[hybrid DFT (HSE06)] Hf2Sc4CuAu (space group Pmmm), 1 + 1 superlattice: near-Fermi-level density of states (DOS, window half-width ≈ 0.4 eV) = 0.816 states/eV per atom
[DFT-PBEsol] PbSnIr2 (space group P-6m2): near-Fermi-level density of states (DOS, window half-width ≈ 0.4 eV) = 0.501 states/eV per atom
[DFT-PBEsol] Ga4Co6FeMn (space group Cmmm), 2 + 2 superlattice: near-Fermi-level density of states (DOS, window half-width ≈ 0.4 eV) = 0.639 states/eV per atom, DOS spin polarization near EF = 19.48 %, largest single-site spin moment (m_max) = 2.807 μ_B
[TPSS] BiAgPdBaSb (space group P4/nmm), 1 + 1 superlattice: near-Fermi-level density of states (DOS, window half-width ≈ 0.4 eV) = 0.384 states/eV per atom
[r²SCAN-L] In2CuNi5 (space group R-3m): near-Fermi-level density of states (DOS, window half-width ≈ 0.4 eV) = 0.800 states/eV per atom
[SCAN+rVV10] Pt3Mo (space group Pm-3m): near-Fermi-level density of states (DOS, window half-width ≈ 0.4 eV) = 0.784 states/eV per atom, DOS spin polarization near EF = 45.11 %, largest single-site spin moment (m_max) = 1.629 μ_B
[LDA (VWN)] Ni2Nb (space group Immm): near-Fermi-level density of states (DOS, window half-width ≈ 0.4 eV) = 0.750 states/eV per atom
[DFT-PBEsol] ordered TiZn0.5Cd0.5Mg2 (space group P4/mmm), 1 + 1 superlattice (remark: not the ground state; doubtful: the cells may be in different spin or electronic states, so their differences needn't come from the stated change): near-Fermi-level density of states (DOS, window half-width ≈ 0.4 eV) = 0.809 states/eV per atom